trigonal MgHgZn2Te4 (P3m1) was studied in HSE06, where its calculated widest band gap in the vicinity of the Fermi level equals 1.307 eV and its calculated occupied-unoccupied gap equals 1.307 eV. Within GW (G0W0 from PBEsol), the neutral S self-interstitial (S_{i}) in tetragonal CdZnS2 (P-4m2) (32-atom supercell) is found to have a calculated widest band gap in the vicinity of the Fermi level of 1.914 eV and a calculated occupied-unoccupied gap of 1.914 eV.